First-principles data

According to r2SCAN+rVV10, P-3m1 MgI2(0001) on Pnma SnSe(100) has a work of separation W_sep of 0.242 J/m^2, a smallest cross-interface atomic separation of 3.74 Å and an interface dipole potential of -0.170 eV. According to r2SCAN+rVV10, cubic NaF (100)/cubic PbS (100), lattice match 2 has a work of separation W_sep of 0.305 J/m^2, a smallest cross-interface atomic separation of 2.89 Å and an interface dipole potential of -0.444 eV. According to r2SCAN+rVV10, cubic SrO (100)/orthorhombic CsPbBr3 (010) has a work of separation W_sep of 0.579 J/m^2, a smallest cross-interface atomic separation of 2.24 Å and an interface dipole potential of -1.69 eV. At the r2SCAN+rVV10 level, body-centered tetragonal In (001)/cubic SiGe (110) (remark: this method failed a lab check: work of separation) shows a work of separation W_sep of 1.47 J/m^2. At the r2SCAN+rVV10 level, TiN (001) in contact with SiO2 (0001) (quartz structure) (remark: this method failed a lab check: a work of adhesion's change between two substrates) shows a work of separation W_sep of 0.350 J/m^2, a work of adhesion (lesser of the work of separation and twice the metal surface energy) of 0.349 J/m^2 and a Young contact angle θY of 144 deg. At the r2SCAN+rVV10 level, fluorite-type PtIn2 (111)/cubic BeS (111)B (remark: this method failed a lab check: work of separation) shows a work of separation W_sep of 1.00 J/m^2. At the r2SCAN+rVV10 level, Fm-3m NaBr(100) on Fd-3m ZnRh2O4(100) shows a work of separation W_sep of 1.02 J/m^2, a smallest cross-interface atomic separation of 2.22 Å and an interface dipole potential of -1.09 eV. At the r2SCAN+rVV10 level, Fm-3m SrO(100) on P42/nmc HfO2(100), fit 3 shows a work of separation W_sep of 1.05 J/m^2, a smallest cross-interface atomic separation of 2.09 Å and an interface dipole potential of -1.83 eV. According to r2SCAN+rVV10, fcc Pd (111)/hexagonal TaSi2 (0001) has a work of separation W_sep of 5.20 J/m^2, a smallest cross-interface atomic separation of 2.44 Å and a work function of Pd minus that of TaSi2 of 1.08 eV. At the r2SCAN+rVV10 level, Fm-3m BaF2(110) on Cmcm BaZnOS(110) shows a work of separation W_sep of 0.677 J/m^2, a smallest cross-interface atomic separation of 1.97 Å and an interface dipole potential of -1.41 eV. According to r2SCAN+rVV10, fluorite CaF2 (110)/orthorhombic BaTiO3 (010) has a work of separation W_sep of 1.02 J/m^2, a smallest cross-interface atomic separation of 2.23 Å and an interface dipole potential of -0.998 eV. At the r2SCAN+rVV10 level, Pbam Bi2Al4O9(100) on Fd-3m Si(100), fit 4 shows a work of separation W_sep of 0.826 J/m^2, a smallest cross-interface atomic separation of 1.67 Å and an interface dipole potential of -1.15 eV. According to r2SCAN+rVV10, cubic NaCl (100)/cubic PbS (100) has a work of separation W_sep of 0.276 J/m^2, a smallest cross-interface atomic separation of 3.03 Å and an interface dipole potential of -0.267 eV. According to r2SCAN+rVV10, cubic KMgF3 (100)/defect chalcopyrite ZnIn2Se4 (100) has a work of separation W_sep of 0.178 J/m^2, a smallest cross-interface atomic separation of 2.90 Å and an interface dipole potential of 0.265 eV. At the r2SCAN+rVV10 level, Fm-3m Ag(110) on Pmc21 AlGaN2(100) [wurtzite (11-20)], fit 3 (remark: this method failed a lab check: work of separation) shows a work of separation W_sep of 1.22 J/m^2. At the r2SCAN+rVV10 level, tetragonal SrHCl (001)/cubic ZnS (110) shows a work of separation W_sep of 0.182 J/m^2, a smallest cross-interface atomic separation of 3.00 Å and an interface dipole potential of -0.340 eV. According to r2SCAN+rVV10, hexagonal NbSe2 (0001)/hexagonal Ti (0001) has a work of separation W_sep of 3.01 J/m^2, a smallest cross-interface atomic separation of 2.47 Å and a work function of NbSe2 minus that of Ti of 1.04 eV. According to r2SCAN+rVV10, trigonal Ag2F (10-10)/tetragonal SnO2 (110), lattice match 2 (remark: this method failed a lab check: work of separation) has a work of separation W_sep of 1.33 J/m^2. At the r2SCAN+rVV10 level, orthorhombic SrBi2Ta2O9 (100)/orthorhombic AgCuS (010) shows a work of separation W_sep of 0.818 J/m^2, a smallest cross-interface atomic separation of 2.04 Å and an interface dipole potential of 0.245 eV. According to r2SCAN+rVV10, L12 CuAu3 (110)/cubic AlAs (110) (remark: this method failed a lab check: work of separation) has a work of separation W_sep of 1.89 J/m^2. At the r2SCAN+rVV10 level, hexagonal MoSe2 (0001)/hexagonal BN (0001) shows a work of separation W_sep of 0.349 J/m^2, a smallest cross-interface atomic separation of 3.48 Å and an interface dipole potential of 0.236 eV. At the r2SCAN+rVV10 level, rhombohedral RbLuO2 (10-14)/rhombohedral KLuS2 (0001), lattice match 2 shows a work of separation W_sep of 0.496 J/m^2, a smallest cross-interface atomic separation of 2.67 Å and an interface dipole potential of 1.38 eV. According to r2SCAN+rVV10, hexagonal Ru (10-11)/hexagonal YCu5 (10-10) has a work of separation W_sep of 3.99 J/m^2, a smallest cross-interface atomic separation of 2.44 Å and a work function of Ru minus that of YCu5 of 1.62 eV. According to r2SCAN+rVV10, hexagonal AlN (10-10)/rhombohedral AlF3 (01-12) has a work of separation W_sep of 1.31 J/m^2, a smallest cross-interface atomic separation of 1.74 Å and an interface dipole potential of -2.42 eV. At the r2SCAN+rVV10 level, trigonal SnSe2 (0001)/rhombohedral MoS2 (0001) shows a work of separation W_sep of 0.285 J/m^2, a smallest cross-interface atomic separation of 3.46 Å and an interface dipole potential of -0.0843 eV. According to r2SCAN+rVV10, rock-salt LiI (100)/rhombohedral InGaZnO4 (11-20), lattice match 2 has a work of separation W_sep of 0.818 J/m^2, a smallest cross-interface atomic separation of 1.83 Å and an interface dipole potential of -0.00739 eV. At the r2SCAN+rVV10 level, P63/mmc TaS2(0001) on Cmcm ZrSi2(021) shows a work of separation W_sep of 0.784 J/m^2, a smallest cross-interface atomic separation of 2.21 Å and a work function of TaS2 minus that of ZrSi2 of 1.21 eV. At the r2SCAN+rVV10 level, antifluorite Li2O (111)/rhombohedral YOF (0001) shows a work of separation W_sep of 0.322 J/m^2, a smallest cross-interface atomic separation of 2.14 Å and an interface dipole potential of -0.107 eV. According to r2SCAN+rVV10, cubic SrSe (100)/tetragonal Ba2HfS4 (001) has a work of separation W_sep of 0.418 J/m^2, a smallest cross-interface atomic separation of 3.13 Å and an interface dipole potential of 0.156 eV. According to r2SCAN+rVV10, pyrochlore Bi2Ru2O7 (100)/cubic HfN (100) has a work of separation W_sep of 3.33 J/m^2, a smallest cross-interface atomic separation of 1.89 Å and a work function of Bi2Ru2O7 minus that of HfN of 2.27 eV. At the r2SCAN+rVV10 level, hexagonal NbSe2 (0001)/fcc Ni (100) shows a work of separation W_sep of 2.13 J/m^2, a smallest cross-interface atomic separation of 2.29 Å and a work function of NbSe2 minus that of Ni of 0.668 eV. At the r2SCAN+rVV10 level, cubic TiW (100) [bcc (100)]/orthorhombic Ag2BaSnS4 (001) (remark: this method failed a lab check: work of separation) shows a work of separation W_sep of 2.96 J/m^2.